First-principles data

alpha-quartz SiO2 (space group P3221), F on O's site next to Mg on Si's site, charge -1 / r2SCAN meta-GGA (remark: such values missed their lab check) / initial-state O 1s binding-energy shift from the perfect crystal (one atom 4.0 Å from the defect's centre) -0.61 eV / initial-state O 1s binding-energy shift from the perfect crystal (one atom 4.3 Å from the defect's centre) -0.69 eV / initial-state O 1s binding-energy shift from the perfect crystal (one atom 4.6 Å from the defect's centre) -1.09 eV
m-HfO2, interstitial Li (Li(i)), charge +1 / r2SCAN meta-GGA (remark: such values missed their lab check) / initial-state O 1s binding-energy shift from the perfect crystal (one atom 2.9 Å from the defect's centre) 0.21 eV / initial-state O 1s binding-energy shift from the perfect crystal (one atom 3.2 Å from the defect's centre) 0.20 eV / initial-state O 1s binding-energy shift from the perfect crystal (one atom 3.4 Å from the defect's centre) 0.19 eV / initial-state O 1s binding-energy shift from the perfect crystal (mean over 2 atoms 3.9 Å from the defect's centre) 0.34 eV / initial-state O 1s binding-energy shift from the perfect crystal (one atom 4.3 Å from the defect's centre) 0.30 eV / initial-state O 1s binding-energy shift from the perfect crystal (one atom 4.4 Å from the defect's centre) 0.34 eV